DFT results

cleavage of SiHN(CH3)2* into N(CH3)2* and SiH* on MnP-type RhSi(011) terminated by Si (axis convention b < a < c) by harmonic transition-state theory on rev-vdW-DF2 (remark: this method missed its lab check on barriers) => log10 of the forward rate constant in s⁻¹ at 200 °C 8.1, log10 of the forward rate constant in s⁻¹ at 300 °C 9.1, log10 of the forward rate constant in s⁻¹ at 400 °C 9.8, 300 °C reverse rate constant per site at unit coverages, log10(k/s⁻¹) 12.0
MgO (Fm-3m), Bi on Mg's site by DD-RSH-CAM (remark: spin-orbit coupling matters here, and is left out; a charge may not be stable; the host's gap may be too wide) => triple donor level (+2/+3) above E_v 3.05 eV, triple donor level (+2/+3) below E_c 5.48 eV, double donor level (+1/+2) above E_v 3.09 eV, double donor level (+1/+2) below E_c 5.44 eV, donor level (0/+1) above E_v 7.33 eV, donor level (0/+1) below E_c 1.20 eV
rutile TiO2 with 3 Ti replaced by Ce in a supercell of 8 formula units, single SQS, zero stress, space group C2 by PBEsol (remark: not checked against measurements) => theoretical E_g 1.83 eV
bare Cu(111), bis(cyclopentadienyl)cobalt adsorbed on a full inhibitor layer of acetic acid (bound by AcOH → C2H3O2* + ½ H2; 6.7 per nm²), 1.48 nm² cell by rev-vdW-DF2//r2SCAN+rVV10 (remark: not checked against measurements) => energy change on adsorption of the intact molecule (negative if bound) -0.44 eV